Calculated properties

BaBS₃ in P1
functional: r²SCAN
V/N: 25.8 Å³/atom

titanium tantalum carbide TiTaC₂ in P4/mmm, dilute Mg solute
functional: r²SCAN
E_sol(Mg_C): 5.30 eV
heat of solution of magnesium on the carbon sublattice at the solubility limit: 5.30 eV
ΔV per Mg-for-C substitution: 11.7 Å^3

pyrochlore Bi₂Os₂O₇, (111) surface
functional: PBEsol
E_surf: 1.09 J m⁻²

palladium tin antimonide Pd₃Sn₂Sb in Cmcm
functional: r²SCAN+rVV10
modulus of rigidity: 32 GPa
Young modulus: 87 GPa